{"formula": "CaPdAs", "sg": "P63/mmc", "xc": "r2SCAN", "Pd 4d orbital occupancy per atom": 9.4, "EF-referenced center of mass of the occupied Pd 4d partial DOS [eV]": -2.96, "As 4s orbital occupancy per atom": 1.7, "EF-referenced center of mass of the occupied As 4s partial DOS [eV]": -10.98, "As 4p orbital occupancy per atom": 4.2, "EF-referenced center of mass of the occupied As 4p partial DOS [eV]": -2.69}
{"formula": "K2Ni(CO3)2·4H2O", "sg": "No. 14", "xc": "r2SCAN+U+rVV10", "K 3p orbital occupancy per atom": 6.0, "occupied K 3p band center relative to the valence band maximum [eV]": -11.74, "Ni 3d orbital occupancy per atom": 8.2, "occupied Ni 3d band center relative to the valence band maximum [eV]": -2.35, "H 1s orbital occupancy per atom": 0.4, "occupied H 1s band center relative to the valence band maximum [eV]": -7.59}
{"formula": "CaHfSi2O7", "sg": "No. 5", "xc": "r2SCAN", "Hf 5d orbital occupancy per atom": 1.7, "occupied Hf 5d band center relative to the valence band maximum [eV]": -3.25, "Si 3p orbital occupancy per atom": 0.9, "occupied Si 3p band center relative to the valence band maximum [eV]": -3.99, "O 2p orbital occupancy per atom": 5.1, "occupied O 2p band center relative to the valence band maximum [eV]": -2.30}
{"formula": "NaIn(AsO4)F", "sg": "No. 15", "xc": "r2SCAN", "In 5s orbital occupancy per atom": 0.5, "occupied In 5s band center relative to the valence band maximum [eV]": -5.48, "In 5p orbital occupancy per atom": 0.7, "occupied In 5p band center relative to the valence band maximum [eV]": -3.72, "As 4s orbital occupancy per atom": 0.5, "occupied As 4s band center relative to the valence band maximum [eV]": -7.92}
{"formula": "CuNiFeF6", "sg": "P42nm", "xc": "r2SCAN+U", "F 2p orbital occupancy per atom": 5.7, "occupied F 2p band center relative to the valence band maximum [eV]": -5.46}
{"formula": "Ag3Al5", "sg": "Cm", "xc": "r2SCAN", "Ag 4d orbital occupancy per atom": 9.8, "EF-referenced center of mass of the occupied Ag 4d partial DOS [eV]": -5.69, "Al 3p orbital occupancy per atom": 2.2, "EF-referenced center of mass of the occupied Al 3p partial DOS [eV]": -4.29}
{"formula": "Sr2RhPuO6", "sg": "No. 14", "xc": "r2SCAN+U", "Rh 4d orbital occupancy per atom": 7.2, "occupied Rh 4d band center relative to the valence band maximum [eV]": -2.49, "Pu 6d orbital occupancy per atom": 1.6, "occupied Pu 6d band center relative to the valence band maximum [eV]": -4.32, "Pu 5f orbital occupancy per atom": 4.8, "occupied Pu 5f band center relative to the valence band maximum [eV]": -2.33}
{"formula": "Ca2Ru2Si2B", "sg": "No. 12", "xc": "r2SCAN", "Ru 4d orbital occupancy per atom": 7.6, "EF-referenced center of mass of the occupied Ru 4d partial DOS [eV]": -2.73, "Si 3p orbital occupancy per atom": 3.1, "EF-referenced center of mass of the occupied Si 3p partial DOS [eV]": -2.92, "B 2p orbital occupancy per atom": 2.4, "EF-referenced center of mass of the occupied B 2p partial DOS [eV]": -2.83}
{"formula": "Na3PaSn2Te6", "sg": "C2/m", "xc": "r2SCAN+rVV10", "Te 5s orbital occupancy per atom": 1.7, "occupied Te 5s band center relative to the valence band maximum [eV]": -10.69, "Te 5p orbital occupancy per atom": 4.5, "occupied Te 5p band center relative to the valence band maximum [eV]": -2.13}
{"formula": "Ga2Al3", "sg": "No. 166", "xc": "r2SCAN", "Ga 4s orbital occupancy per atom": 1.2, "EF-referenced center of mass of the occupied Ga 4s partial DOS [eV]": -5.56, "Ga 4p orbital occupancy per atom": 2.0, "EF-referenced center of mass of the occupied Ga 4p partial DOS [eV]": -4.59, "Al 3p orbital occupancy per atom": 2.0, "EF-referenced center of mass of the occupied Al 3p partial DOS [eV]": -4.69}
{"formula": "Ba2Pd3As5", "sg": "Ibam", "xc": "r2SCAN", "Ba 5p orbital occupancy per atom": 6.0, "EF-referenced center of mass of the occupied Ba 5p partial DOS [eV]": -13.44, "Pd 4d orbital occupancy per atom": 9.3, "EF-referenced center of mass of the occupied Pd 4d partial DOS [eV]": -3.19, "As 4s orbital occupancy per atom": 1.8, "EF-referenced center of mass of the occupied As 4s partial DOS [eV]": -11.02}
{"formula": "Y2Rh3Al9", "sg": "No. 63", "xc": "r2SCAN", "Y 4d orbital occupancy per atom": 2.4, "EF-referenced center of mass of the occupied Y 4d partial DOS [eV]": -2.24, "Rh 4d orbital occupancy per atom": 8.5, "EF-referenced center of mass of the occupied Rh 4d partial DOS [eV]": -2.99, "Al 3p orbital occupancy per atom": 2.1, "EF-referenced center of mass of the occupied Al 3p partial DOS [eV]": -3.37}
{"formula": "BaLa2ScO5", "sg": "No. 71", "xc": "r2SCAN", "Sc 3d orbital occupancy per atom": 1.2, "EF-referenced center of mass of the occupied Sc 3d partial DOS [eV]": -5.65, "O 2p orbital occupancy per atom": 4.9, "EF-referenced center of mass of the occupied O 2p partial DOS [eV]": -5.04}
{"formula": "SrNi4Ga2", "sg": "No. 140", "xc": "r2SCAN", "Ni 3d orbital occupancy per atom": 8.9, "EF-referenced center of mass of the occupied Ni 3d partial DOS [eV]": -1.77, "Ga 4s orbital occupancy per atom": 1.4, "EF-referenced center of mass of the occupied Ga 4s partial DOS [eV]": -7.02, "Ga 4p orbital occupancy per atom": 2.6, "EF-referenced center of mass of the occupied Ga 4p partial DOS [eV]": -3.18}
{"formula": "ScMg3Zr3", "sg": "No. 176", "xc": "r2SCAN", "Sc 3d orbital occupancy per atom": 1.8, "EF-referenced center of mass of the occupied Sc 3d partial DOS [eV]": -1.09, "Zr 4d orbital occupancy per atom": 3.4, "EF-referenced center of mass of the occupied Zr 4d partial DOS [eV]": -1.08}
{"formula": "ScAg8Al4", "sg": "No. 139", "xc": "r2SCAN", "Sc 3d orbital occupancy per atom": 1.8, "EF-referenced center of mass of the occupied Sc 3d partial DOS [eV]": -1.58, "Ag 4d orbital occupancy per atom": 9.8, "EF-referenced center of mass of the occupied Ag 4d partial DOS [eV]": -5.41, "Al 3p orbital occupancy per atom": 2.8, "EF-referenced center of mass of the occupied Al 3p partial DOS [eV]": -3.59}
{"formula": "Ca3Au4In", "sg": "No. 166", "xc": "r2SCAN", "Au 5d orbital occupancy per atom": 9.8, "EF-referenced center of mass of the occupied Au 5d partial DOS [eV]": -4.62, "In 5s orbital occupancy per atom": 1.6, "EF-referenced center of mass of the occupied In 5s partial DOS [eV]": -5.19, "In 5p orbital occupancy per atom": 2.7, "EF-referenced center of mass of the occupied In 5p partial DOS [eV]": -2.67}
{"formula": "Y3TaN4", "sg": "No. 65", "xc": "r2SCAN", "Y 4d orbital occupancy per atom": 1.6, "EF-referenced center of mass of the occupied Y 4d partial DOS [eV]": -3.96, "Ta 5d orbital occupancy per atom": 3.0, "EF-referenced center of mass of the occupied Ta 5d partial DOS [eV]": -4.32, "N 2p orbital occupancy per atom": 4.1, "EF-referenced center of mass of the occupied N 2p partial DOS [eV]": -4.40}
{"formula": "TiNbRhAu", "sg": "No. 99", "xc": "r2SCAN", "Au 5d orbital occupancy per atom": 9.6, "EF-referenced center of mass of the occupied Au 5d partial DOS [eV]": -5.37}
{"formula": "LaScCu3", "sg": "No. 63", "xc": "r2SCAN", "Cu 3d orbital occupancy per atom": 9.7, "EF-referenced center of mass of the occupied Cu 3d partial DOS [eV]": -3.29}
{"formula": "La2Pt4InGe3", "sg": "No. 115", "xc": "r2SCAN", "In 5s orbital occupancy per atom": 1.1, "EF-referenced center of mass of the occupied In 5s partial DOS [eV]": -6.14, "In 5p orbital occupancy per atom": 2.0, "EF-referenced center of mass of the occupied In 5p partial DOS [eV]": -3.53, "Ge 4s orbital occupancy per atom": 1.4, "EF-referenced center of mass of the occupied Ge 4s partial DOS [eV]": -9.21}
{"formula": "vanadium(II) oxide (VO)", "sg": "No. 59", "xc": "r2SCAN+U", "V 3d orbital occupancy per atom": 3.6, "occupied V 3d band center relative to the valence band maximum [eV]": -1.62, "O 2p orbital occupancy per atom": 5.1, "occupied O 2p band center relative to the valence band maximum [eV]": -5.77}
{"formula": "Sc2AsTe", "sg": "No. 166", "xc": "r2SCAN", "Sc 3d orbital occupancy per atom": 1.9, "EF-referenced center of mass of the occupied Sc 3d partial DOS [eV]": -2.93, "As 4s orbital occupancy per atom": 1.6, "EF-referenced center of mass of the occupied As 4s partial DOS [eV]": -11.57, "As 4p orbital occupancy per atom": 4.1, "EF-referenced center of mass of the occupied As 4p partial DOS [eV]": -3.50}
{"formula": "Mg8PdIn2", "sg": "No. 71", "xc": "r2SCAN", "Pd 4d orbital occupancy per atom": 9.7, "EF-referenced center of mass of the occupied Pd 4d partial DOS [eV]": -3.46, "In 5s orbital occupancy per atom": 1.7, "EF-referenced center of mass of the occupied In 5s partial DOS [eV]": -5.86, "In 5p orbital occupancy per atom": 3.9, "EF-referenced center of mass of the occupied In 5p partial DOS [eV]": -2.48}
{"formula": "Sr5Si2N6", "sg": "No. 15", "xc": "r2SCAN", "Si 3p orbital occupancy per atom": 1.1, "occupied Si 3p band center relative to the valence band maximum [eV]": -3.66, "N 2p orbital occupancy per atom": 4.7, "occupied N 2p band center relative to the valence band maximum [eV]": -1.98}
{"formula": "ScIrAl", "sg": "No. 62", "xc": "r2SCAN", "Sc 3d orbital occupancy per atom": 1.8, "EF-referenced center of mass of the occupied Sc 3d partial DOS [eV]": -2.41, "Ir 5d orbital occupancy per atom": 8.2, "EF-referenced center of mass of the occupied Ir 5d partial DOS [eV]": -2.92, "Al 3p orbital occupancy per atom": 2.3, "EF-referenced center of mass of the occupied Al 3p partial DOS [eV]": -3.48}
{"formula": "Cs2LiInBi2", "sg": "Ibam", "xc": "r2SCAN+rVV10", "Cs 5p orbital occupancy per atom": 5.9, "occupied Cs 5p band center relative to the valence band maximum [eV]": -9.77, "In 5s orbital occupancy per atom": 1.2, "occupied In 5s band center relative to the valence band maximum [eV]": -5.32, "In 5p orbital occupancy per atom": 1.9, "Bi 6s orbital occupancy per atom": 1.7}
{"formula": "Mg30AlVO32", "sg": "P4/mmm", "xc": "r2SCAN+U", "Al 3p orbital occupancy per atom": 0.7, "occupied Al 3p band center relative to the valence band maximum [eV]": -9.18, "V 3d orbital occupancy per atom": 3.9, "occupied V 3d band center relative to the valence band maximum [eV]": -2.03, "O 2p orbital occupancy per atom": 5.5, "occupied O 2p band center relative to the valence band maximum [eV]": -7.44}
{"formula": "C2H10N2O12S4Zn3", "sg": "No. 15", "xc": "r2SCAN+rVV10", "N 2p orbital occupancy per atom": 3.9, "occupied N 2p band center relative to the valence band maximum [eV]": -7.78, "H 1s orbital occupancy per atom": 0.5, "occupied H 1s band center relative to the valence band maximum [eV]": -6.73, "Zn 3d orbital occupancy per atom": 9.9, "occupied Zn 3d band center relative to the valence band maximum [eV]": -4.81}
{"formula": "La2CuO4", "sg": "Cmce", "xc": "r2SCAN+U", "O 2p orbital occupancy per atom": 4.9, "occupied O 2p band center relative to the valence band maximum [eV]": -2.44}
{"formula": "LiAu3ZrTe4", "sg": "No. 215", "xc": "r2SCAN+rVV10", "Au 5d orbital occupancy per atom": 9.7, "occupied Au 5d band center relative to the valence band maximum [eV]": -4.09, "Zr 4d orbital occupancy per atom": 3.1, "occupied Zr 4d band center relative to the valence band maximum [eV]": -2.61, "Te 5s orbital occupancy per atom": 1.8, "occupied Te 5s band center relative to the valence band maximum [eV]": -11.65}
{"formula": "ScZn2Al", "sg": "No. 123", "xc": "r2SCAN", "Sc 3d orbital occupancy per atom": 2.3, "EF-referenced center of mass of the occupied Sc 3d partial DOS [eV]": -1.52, "Zn 3d orbital occupancy per atom": 9.9, "EF-referenced center of mass of the occupied Zn 3d partial DOS [eV]": -7.23, "Al 3p orbital occupancy per atom": 2.9, "EF-referenced center of mass of the occupied Al 3p partial DOS [eV]": -2.84}